Computed values

PET-OMat-S (machine-learned potential) gives Ni2Ag2In5Bi (space group P3m1) a volume per atom of 22 Å3/atom.